When PdPt2Sb2 (R-3m) is calculated with r²SCAN-L (remark: doubtful: it includes the strain energy of another functional's geometry), the ΔHf is -0.37 eV atom⁻¹.